Calculated properties

When V_Si[0] (3-fold site) in Sc3Si5 (P1, No. 1) (32-site supercell) is calculated with v2-sregTM, the mean density of states in a window of roughly ±0.4 eV centred on EF is 0.395 states/eV per atom.
We ran mBEEF on a neutral Hf vacancy in HfMn4Al (F-43m) (24-atom cell) and found that its mean density of states in a window of roughly ±0.4 eV centred on EF is 0.936 states/eV per atom, its spin polarisation near the Fermi level is 1.61 % and its max. atomic spin moment ms is 1.260 μ_B.
We ran HLE17 on Pb_Mg in GeInMg2Sr (I4mm, No. 107) (substituted fraction x = 1/10) and found that its mean density of states in a window of roughly ±0.4 eV centred on EF is 0.356 states/eV per atom.
When V_Ni[0] in Ba2GeNi (R3m, No. 160) (28-site supercell) is calculated with HSE06, the mean density of states in a window of roughly ±0.4 eV centred on EF is 0.545 states/eV per atom.
When GaPtSi (F-43m, No. 216) is calculated with PBEsol, the mean density of states in a window of roughly ±0.4 eV centred on EF is 0.320 states/eV per atom.
We ran HSE06 on a nanosheet of S6TaZr2 (remark: doubtful) and found that its mean density of states in a window of roughly ±0.4 eV centred on EF is 0.309 states/eV per atom.
When IrSn2 (Fm-3m, No. 225) is calculated with LDA, the mean density of states in a window of roughly ±0.4 eV centred on EF is 0.435 states/eV per atom.
We ran HSE06 on V_Nb[0] in Ir2Nb3Ti3 (R32, No. 155) (32-site supercell) and found that its mean density of states in a window of roughly ±0.4 eV centred on EF is 0.649 states/eV per atom.
We ran r2SCAN on Ga11Ti4Zn (P4mm, No. 99) and found that its mean density of states in a window of roughly ±0.4 eV centred on EF is 0.287 states/eV per atom.
We ran rMS-RPBEl on Sc substituting for La in La2RuPt3P4 (P-4m2) (1 in 8) and found that its mean density of states in a window of roughly ±0.4 eV centred on EF is 0.430 states/eV per atom.
When a neutral Ga vacancy in ScNi4Ga (F-43m) (24-atom cell) is calculated with HISS, the mean density of states in a window of roughly ±0.4 eV centred on EF is 0.486 states/eV per atom.
We ran SG4 on ordered Ta0.25Nb0.75Mo (Pmmm, No. 47) and found that its mean density of states in a window of roughly ±0.4 eV centred on EF is 0.730 states/eV per atom.